When the (010) surface of Nb2W2Mo (space group Fmm2) (9.0 Å film) is calculated with PET-OMAD-S (machine-learned potential), the surface energy is 2.84 J/m².
When the (10-10) Au$_3$Cu$_2$Zr$_3$ surface (space group P-62m, hexagonal) (5.9 Å film) is calculated with r²SCAN+D3(BJ)-ATM, the work function is 3.87 eV.